First-principles data

MACE-MPA-0 (machine-learned potential) predicts that Co₃P₂O₈ [P-1, #2] has a shear modulus (Hill average) of 29.46 GPa, a Young's modulus (Hill average) of 77.58 GPa, a Poisson's ratio (Hill average) of 0.317, a longitudinal speed of sound in a polycrystal of 5.274 km/s, a transverse speed of sound in a polycrystal of 2.733 km/s and an elastic Debye temperature of 399.2 K.
EAM (force field) predicts that FeCoNi₃ [Imm2, #44] has a shear modulus (Hill average) of 68.48 GPa, a Young's modulus (Hill average) of 180.5 GPa, a Poisson's ratio (Hill average) of 0.318, a longitudinal speed of sound in a polycrystal of 5.421 km/s, a transverse speed of sound in a polycrystal of 2.802 km/s and an elastic Debye temperature of 419.0 K.
MACE-MPA-0 (machine-learned potential) gives HfCo₂P₂ [I4/mmm, #139] a shear modulus (Hill average) of 82.08 GPa, a Young's modulus (Hill average) of 217.8 GPa, an elastic constant C11 of 345.2 GPa, an elastic constant C12 of 108.6 GPa, an elastic constant C13 of 158.8 GPa and an elastic constant C33 of 347.7 GPa.
PET-OMat-S (machine-learned potential) predicts that Cr2Mn3Al [P4/mmm] has a shear modulus (Hill average) of 114.3 GPa, a Young's modulus (Hill average) of 282.4 GPa, an elastic constant C11 of 336.4 GPa, an elastic constant C12 of 88.79 GPa, an elastic constant C13 of 102.1 GPa and an elastic constant C33 of 337.7 GPa.